Computed values

Q: What does r²SCAN+rVV10 give for a short-circuited Rh(111)/wurtzite Al₀.₆₇Sc₀.₃₃N(0001)/Rh(111) capacitor (8 cation planes thick, ordered alloy with zigzag chains of the rarer cation, fcc Rh strained to fit the film, abrupt single-domain model, polarized from bottom to top, with one N moved from the film's outermost layer into the electrode at the top interface, one per 83 Å², neutral cell) (remark: not checked against measurements)?
A: The distance from the vacancy to the nearest Sc atom after relaxation is 2.36 Å, the distance from the vacancy to the nearest Al atom after relaxation is 2.57 Å and the shortest N–Rh separation of the relocated N after relaxation is 1.88 Å.

Task: estimate the r²SCAN+rVV10 result for the short-circuited TiN(111)/wz-Al₀.₆₇Sc₀.₃₃N(0001)/TiN(111) heterostructure with each electrode terminated by its Ti plane (8 cation planes thick, ordered alloy with zigzag chains of the rarer cation, rock-salt TiN strained to fit the film, abrupt single-domain model, polarized from bottom to top, with one N vacancy in the layer of cation plane 2 from the bottom, one per 55 Å², neutral cell) (remark: not checked against measurements; the electrode is strained by up to 5.6%).
Answer: distance from the vacancy to the nearest Sc atom after relaxation 2.18 Å, distance from the vacancy to the nearest N atom after relaxation 2.96 Å and distance from the vacancy to the nearest Al atom after relaxation 1.90 Å